Calculated properties

We ran optB88-vdW//r²SCAN+rVV10 on the reaction O-H* + Ru(EtCp)(NC4H4) → O-Ru(EtCp)* + pyrrole (Ru(EtCp)(NC4H4) = (ethylcyclopentadienyl)(pyrrolyl)ruthenium) on amorphous MoO3 with 4.1 OH per nm² (a model of molybdenum's native oxide) (1.46 nm² cell) (remark: r2SCAN+rVV10 missed its lab check on barriers; from a constrained structure, not a true saddle; one patch of a glass that a learned potential made) and found that its surface reaction barrier starting from the adsorbed state is 0.40 eV and its energy of the transition state with respect to the separated reactants is -1.14 eV.
When the etch step (*Si)2(*SiF)SiF + ClF(g) → (*Si)(*SiF)SiF2 + *SiCl (ClF breaking the Si-Si back bond) on F-Si(100) surface (2×1, 1 F on each dimer atom) (simulation cell of 1.18 nm²) is calculated with HSE06-D3(BJ)//r²SCAN+rVV10 (remark: r2SCAN+rVV10 missed its lab check on barriers; a lower path may exist), the E_act (adsorbed reactants → TS) is 0.70 eV, the energy of the transition state with respect to the infinitely separated reactants is 0.47 eV, the reverse activation energy is 4.25 eV and the overall reaction barrier, taken as the greatest climb from any state to one after it is 0.70 eV.
When the reaction O-H* + Hf(MeCp)2Me(OMe) → O-Hf(MeCp)2(OMe)* + CH4 (Hf(MeCp)2Me(OMe) = methoxo(methyl)bis(methylcyclopentadienyl)hafnium) on amorphous Ta2O5 with 4.7 OH per nm² (1.27 nm² cell) is calculated with ωB97M-V//r²SCAN+rVV10 (remark: r2SCAN+rVV10 missed its lab check on barriers; one patch of a glass that a learned potential made; the adsorbed molecule has a nearly broken bond; the slab has a lower form), the surface reaction barrier starting from the adsorbed state is 0.73 eV.
When the etch step (*N)3Si(NH2) + HF(g) + NH3(g) → (*N)3SiF + NH3(g) + NH3(g) (HF replacing NH2, with NH3 as the proton's relay) on amorphous Si3N4 surface terminated with 4.3 NH2 and 4.3 NH per nm² (at the Si atom initially coordinated to four N atoms at 1.72, 1.75, 1.77 and 1.77 Å, breaking the 1.72 Å bond, 1.16 nm² supercell) is calculated with r²SCAN+rVV10 (remark: this method missed its lab check on barriers; a lower adsorbed state, with the proton already passed, may exist; a proton is already shared or passed in the adsorbed state; its edge-sharing tetrahedra may be unusually reactive; one patch of a glass that a learned potential made; one site of one small amorphous model; the surface is metastable, as it has a lower form), the E_act (adsorbed reactants → TS) is 1.23 eV.
When the reaction H2(g) + CH3* → H* + CH4(g) (exchange with a surface group; the molecule's H atom bonds to the surface group's C atom, and the rest of the molecule stays on the surface) at a surface Ga atom on otherwise clean GaN(11-20) surface (adjacent N-H group, surface supercell of 1.14 nm²) is calculated with RPBE//r²SCAN+rVV10 (remark: not checked against measurements; a state may be no true minimum), the barrier height referenced to the adsorbed state is 1.31 eV and the E_a,overall incl. desorption (largest energy increase from any state to a later one) is 1.42 eV.
When the ligand transfer F* + SiHCl(CH3)2 → Cl* + SiHF(CH3)2, which hands Cl to a top La atom (originally bonded to 9 F) on (0001) LaF3 surface (surface area of 1.33 nm² per cell) is calculated with r²SCAN+rVV10 (remark: this method missed its lab check on barriers), the E(TS) − E(adsorbed state) is 0.57 eV, the E_TS − E_separated reactants is -0.05 eV and the activation energy of the reverse reaction, measured from the adsorbed products is 0.22 eV.
We ran PBE0-D3(BJ) on r²SCAN+rVV10 geometries on the reaction Si-N + H2S → Si-SH + H-N of one molecule with one Si-N bond in a-SiN:H with 20 at.% H (Si44N62H26 model) (averaged over 3 representative bonds) (remark: barely checked against measurements; the glass is a bond-switching model; probably about 0.2 eV too low, to judge by coupled cluster on molecules; many such bonds gave no path; at some sites the attacked bond doesn't fully break; at some sites a higher saddle may lie on the way) and found that its activation barrier ΔE‡ referenced to the molecule's most stable precursor state at the bond is 2.02 eV.
We ran optB88-vdW//r²SCAN+rVV10 on the reaction C4H12NSi* + H2 → C4H13NSi + H* at a full inhibitor layer of bis(dimethylamino)dimethylsilane (bound by SiMe2(NMe2)2 + H* → SiC4H12N* + C2H7N; 2.1 per nm²) on amorphous SiO2 with 4.1 OH per nm² (1.45 nm² cell) (remark: r2SCAN+rVV10 missed its lab check on layers' densities and losses; one patch of a glass that a learned potential made; the slab has a lower form) and found that its surface reaction barrier starting from the adsorbed state is 2.55 eV, its energy of the transition state with respect to the separated reactants is 2.44 eV, its reaction energy to the adsorbed products, relative to the separated reactants is 1.02 eV, its ΔE, separated reactants → separated products is 1.88 eV and its by-product desorption energy is 0.86 eV.
We ran r²SCAN+rVV10 on the reaction [C2F3O2]* + Hf(NMe2)4 → NMe2* + [C2F3O2]Hf(NMe2)3* (Hf(NMe2)4 = tetrakis(dimethylamido)hafnium) at a full inhibitor layer of CF3COOH (bound by CF3COOH → C2O2F3* + ½ H2; 6.3 per nm²) on bare ruthenium(0001) (A = 1.57 nm² per cell) (remark: not checked against measurements; from a constrained structure, not a true saddle; its electronic state is in doubt; the adsorbed precursor is ionized, so this holds only at about one per cell) and found that its surface reaction barrier starting from the adsorbed state is 5.74 eV.
We ran rev-vdW-DF2//r²SCAN+rVV10 on the reaction O-H* + Ta(NMe2)5 → O-Ta(NMe2)4* + HNMe2 (Ta(NMe2)5 = pentakis(dimethylamido)tantalum) on Cu2O(100) with 5.6 bridging OH per nm² (a model of copper's native oxide) (1.43 nm² cell) (remark: r2SCAN+rVV10 missed its lab check on barriers) and found that its surface reaction barrier starting from the adsorbed state is 0.34 eV and its energy of the transition state with respect to the separated reactants is -0.50 eV.
We ran HSE06-D3(BJ)//r²SCAN+rVV10 on the etch step *Al + *OH + HF(g) → *Al-F + H2O(g) (HF turning OH into H2O) on α-Al2O3(0001) hydroxylated to a bridging OH coverage of 15.3 nm⁻² (surface area of 1.37 nm² per cell) (remark: not checked against measurements; a lower path may exist) and found that its E(TS) − E(adsorbed state) is 1.95 eV, its E_TS − E_separated reactants is 1.06 eV and its activation energy of the reverse reaction, measured from the adsorbed products is 2.22 eV.
We ran HSE06-D3(BJ)//r²SCAN+rVV10 with a CCSD(T) cluster correction on the etch step (*C)3SiH + I(g) → (*C)3Si• + HI(g) (I• taking H) on H/4H-SiC(0001) at a coverage of one H on every surface Si site (simulation cell of 0.98 nm²) (remark: this method missed its lab check on barriers; no saddle was found; on the hexagonally stacked one of this polytype's two terraces; semilocal DFT tends to lower or remove radicals' barriers) and found that its E_act (adsorbed reactants → TS) is 0.99 eV.
We ran HSE06-D3(BJ)//r²SCAN+rVV10 on the reaction O-H* + SiMe3(NMe2) → O-SiMe3* + HNMe2 (SiMe3(NMe2) = (dimethylamino)trimethylsilane) on amorphous InGaZnO4 with 6.9 OH per nm² (1.16 nm² cell) (remark: r2SCAN+rVV10 missed its lab check on barriers; one patch of a glass that a learned potential made; the slab has a lower form) and found that its surface reaction barrier starting from the adsorbed state is 0.68 eV and its energy of the transition state with respect to the separated reactants is -0.40 eV.
When the reaction OH* + SiMe3(NHSiMe3) → hmds* + H2O (SiMe3(NHSiMe3) = hexamethyldisilazane) on a-HfO2 slab with 6.7 surface OH per nm² (A = 1.19 nm² per cell) is calculated with HSE06-D3(BJ)//r²SCAN+rVV10 (remark: r2SCAN+rVV10 missed its lab check on barriers; one patch of a glass that a learned potential made), the surface reaction barrier starting from the adsorbed state is 1.24 eV and the energy of the transition state with respect to the separated reactants is -0.08 eV.
We ran r²SCAN+rVV10 on the reaction GeH4(g) → GeH3* + H* (dissociative adsorption) at the two atoms of one dimer (bare Si and bare Si) on uncovered Si0.5Ge0.5(001) growth surface with 2×1 surface symmetry (A = 2.46 nm² per surface cell) (remark: this method missed its lab check on barriers; one random arrangement of the alloy) and found that its barrier height referenced to the adsorbed state is 0.33 eV, its E_TS − E(separated reactants) is -0.06 eV and its reverse activation energy is 2.28 eV.
We ran HSE06-D3(BJ)//r²SCAN+rVV10 on the etch step HF(g) → F (on 1 Ti) + H (on 1 O) (HF splitting its H-F bond, starting over Ti and O) on fluorinated anatase TiO2(001), with 4.7 terminal F per nm² (surface area of 1.28 nm² per cell) (remark: not checked against measurements) and found that its E(TS) − E(adsorbed state) is 0.16 eV, its E_TS − E_separated reactants is -0.11 eV, its reverse activation energy is 0.59 eV and its overall activation barrier (maximum energy increase from any state to a subsequent one) is 0.16 eV.
When the reaction InMe3 → InMe2* + Me* (InMe3 = trimethylindium) at a full inhibitor layer of aniline (bound by aniline → C6H6N* + ½ H2; 2.6 per nm²) on bare molybdenum(110) (A = 1.54 nm² per cell) is calculated with optB88-vdW//r²SCAN+rVV10 (remark: not checked against measurements; an unconfirmed saddle; its electronic state is in doubt), the surface reaction barrier starting from the adsorbed state is 1.99 eV.
When the etch step *CoBr + *Br → CoBr2(g) (the Co is an adatom, and takes Br from the terrace) on Co(0001) with 1.2 Br/nm² on the terrace (surface area of 0.84 nm² per cell) is calculated with rev-vdW-DF2//r²SCAN+rVV10 (remark: not checked against measurements; a higher saddle may lie on the way; the saddle may be that of another motion), the forward activation energy is 0.08 eV and the activation energy of the reverse reaction, measured from the adsorbed products is 0.03 eV.
We ran r²SCAN on r²SCAN+rVV10 geometries on the reaction Zr-O + H2O → Zr-OH + H-O of one molecule with one Zr-O bond in amorphous ZrSiO4 (at one 2.23 Å bond picked as typical, with the attacked Zr bonded to 7 O, and the leaving O to 4 Zr at angles of 97°, 109° and 140° to the bond) (remark: barely checked against measurements; a learned potential made the glass; other bonds change too; probably about 0.2 eV too low, to judge by coupled cluster on molecules; the search is unsure in glasses with a metal; includes the molecule's move from another atom, where it may react more easily; the attacked bond doesn't fully break) and found that its activation barrier ΔE‡ referenced to the molecule's most stable precursor state at the bond is 1.77 eV.
When the reaction Si-O + H2O → Si-OH + H-O of one molecule with one Si-O bond in a-Hf2Si2O5N2 (at the bond with the lowest-energy activated complex found) is calculated with r²SCAN on r²SCAN+rVV10 geometries (remark: barely checked against measurements; a learned potential made the glass; probably about 0.2 eV too low, to judge by coupled cluster on molecules; the search is unsure in glasses with a metal; the attacked bond doesn't fully break; includes the molecule's move from another atom, where it may react more easily), the activation barrier ΔE‡ referenced to the molecule's most stable precursor state at the bond is 0.70 eV.
We ran RPBE//r²SCAN+rVV10 on the ligand transfer F* + SiHCl(CH3)2 → Cl* + SiHF(CH3)2, which hands Cl to a top Al atom (originally bonded to 4 F and 2 O) on amorphous AlOF (surface area of 1.39 nm² per cell) (remark: r2SCAN+rVV10 missed its lab check on barriers; one site of one small amorphous model; the starting site has a lower form) and found that its E(TS) − E(adsorbed state) is 1.58 eV, its E_TS − E_separated reactants is 1.55 eV, its activation energy of the reverse reaction, measured from the adsorbed products is 1.73 eV and its E_a,overall (largest rise from any state to a later one, incl. desorption) is 1.58 eV.
We ran rev-vdW-DF2//r²SCAN+rVV10 on the reaction BuNH2 → C4H10N* + H* (by C-H scission, on the surface's metal atoms; BuNH2 = butylamine) on clean (100) surface of TiN (A = 1.16 nm² per cell) (remark: r2SCAN+rVV10 missed its lab check on barriers) and found that its surface reaction barrier starting from the adsorbed state is 1.77 eV and its energy of the transition state with respect to the separated reactants is 0.59 eV.
When the etch step (*Ge)2GeF2 + HF(g) + H2O(g) → (*Ge)GeF3 + *GeH + H2O(g) (HF breaking the Ge-Ge back bond, with H2O as the proton's relay; once the site has reacted with 1 HF) on Ge(100)-(2×1), with one H on each dimer atom (1.28 nm² cell) is calculated with HSE06-D3(BJ)//r²SCAN+rVV10 (remark: r2SCAN+rVV10 missed its lab check on barriers; a lower path may exist), the E_act (adsorbed reactants → TS) is 1.77 eV, the energy of the transition state with respect to the infinitely separated reactants is 0.91 eV and the activation energy of the reverse reaction starting from the adsorbed products is 1.16 eV.